First-principles data

When NiCu₄ [I4/m] (+2.4% biaxial strain parallel to (001), zero out-of-plane strain) is calculated with PET-OMAD-S (machine-learned potential), the energy difference ΔE with respect to the unstrained lattice is 13.03 meV per atom and the mean in-plane stress (negative in compression) is 7.447 GPa.
We ran EAM (force field) on CoPdNi₄ [Cmmm] (+2.25% biaxial strain parallel to (001), zero out-of-plane strain) and found that its energy difference ΔE with respect to the unstrained lattice is 11.90 meV per atom and its mean in-plane stress (negative in compression) is 6.764 GPa.
When fluorite CeO₂ (-1% (001) biaxial strain) is calculated with LAK, the energy difference ΔE with respect to the unstrained lattice is 3.999 meV per atom and the mean in-plane stress (negative in compression) is -4.015 GPa.
We ran SevenNet-l3i5 (machine-learned potential) on ordered PbS₀.₆Se₀.₄ [R-3m] (-4.5% strain along [0001], no Poisson relaxation) and found that its energy difference ΔE with respect to the unstrained lattice is 12.82 meV per atom and its stress along the uniaxial loading direction (positive for tension) is -3.279 GPa.
We ran DFT-r2SCAN on InGaBP3 [P3m1] (-0.5% biaxial strain in the (0001) plane) and found that its energy difference ΔE with respect to the unstrained lattice is 0.593 meV per atom and its mean in-plane stress (negative in compression) is -0.918 GPa.
We ran SevenNet-l3i5 (machine-learned potential) on LiLuNiSn [F-43m] (-1% (001) biaxial strain) and found that its energy difference ΔE with respect to the unstrained lattice is 1.229 meV per atom and its mean in-plane stress (negative in compression) is -1.172 GPa.
We ran PET-OMat-S+D3(BJ) (machine-learned potential) on BeO [P42/mnm] (-1.2% biaxial strain in the (001) plane) and found that its energy difference ΔE with respect to the unstrained lattice is 2.619 meV per atom and its mean in-plane stress (negative in compression) is -4.888 GPa.
When Hf3PbO8 [Immm] (-3% biaxial strain in the (001) plane, other dimensions held) is calculated with DFT-r2SCAN, the energy difference ΔE with respect to the unstrained lattice is 44.17 meV per atom and the mean in-plane stress (negative in compression) is -19.70 GPa.
When ordered In₂S₂Te₀.₅Se₀.₅ [Imm2] (strained +4.5% in shear between [010] and [001]) is calculated with DFT-r2SCAN, the energy difference ΔE with respect to the unstrained lattice is 2.769 meV per atom and the shearing stress (τ) is 0.621 GPa.
When ordered Sc₀.₅In₀.₂₅Al₀.₂₅N [R-3m] (+0.75% (0001) biaxial strain) is calculated with DFT-r2SCAN, the energy difference ΔE with respect to the unstrained lattice is 1.770 meV per atom and the mean in-plane stress (negative in compression) is 3.731 GPa.
We ran DFT (LDA) on ordered In₀.₂₅Al₀.₂₅Ga₀.₅Te₀.₂₅Se₀.₇₅ [Cm] (+1.6% biaxial strain parallel to (100), zero out-of-plane strain) and found that its energy difference ΔE with respect to the unstrained lattice is 4.325 meV per atom and its mean in-plane stress (negative in compression) is 1.568 GPa.
We ran DFT-PBEsol on ordered In₁.₅Ga₀.₅S₁.₅Se₁.₅ [R3] (-1% (0001) biaxial strain) and found that its energy difference ΔE with respect to the unstrained lattice is 2.031 meV per atom and its mean in-plane stress (negative in compression) is -1.452 GPa.
We ran DFT-PBEsol on K₂GeBr₄ [C2/m] (+0.5% (001) biaxial strain) and found that its energy difference ΔE with respect to the unstrained lattice is 0.140 meV per atom and its mean in-plane stress (negative in compression) is 0.143 GPa.
When AgBiOSe [P4/nmm] (-1.5% biaxial strain in the (110) plane) is calculated with DFT (LDA), the energy difference ΔE with respect to the unstrained lattice is 4.336 meV per atom and the mean in-plane stress (negative in compression) is -2.584 GPa.
When GaIn3As4 [P-3m1] (+1.5% shear strain between [1-100] and [0001]) is calculated with CHGNet 0.3.0 (machine-learned potential), the energy difference ΔE with respect to the unstrained lattice is 0.085 meV per atom and the shearing stress (τ) is 0.110 GPa.
When Al₂BP₂As [P3m1] (-1.5% biaxial strain parallel to (10-10), zero out-of-plane strain) is calculated with DFT-r2SCAN, the energy difference ΔE with respect to the unstrained lattice is 6.820 meV per atom and the mean in-plane stress (negative in compression) is -4.051 GPa.